Computed values

compound & case & functional & remark & log10 of the forward rate constant in s⁻¹ (200 °C) & log10 of the forward rate constant in s⁻¹ (300 °C) & log10 of the forward rate constant in s⁻¹ (400 °C) & log10 of the backward rate constant in s⁻¹ (300 °C, per site at unit coverages) \\
\hline
elementary step RhO(chd)(ads) → Rh(chd)(ads) + O(ads) on Rh(100) & chd: 1,3-cyclohexadiene & harmonic transition-state theory on r2SCAN+rVV10//rev-vdW-DF2 & the same calculation in rev-vdW-DF2 missed its lab check on barriers & 10.8 & 11.2 & 11.5 & 9.9 \\